Computed values

[PBE0-D3(BJ)//ωB97X-D3(BJ)] gas-phase ligand exchange Ru(EtCp)(dmpd) + AlCl3 → Ru(dmpd)Cl + Al(EtCp)Cl2, dmpd: 2,4-dimethylpentadienyl (remark: not checked against measurements): reaction enthalpy at 298 K = 184.8 kJ/mol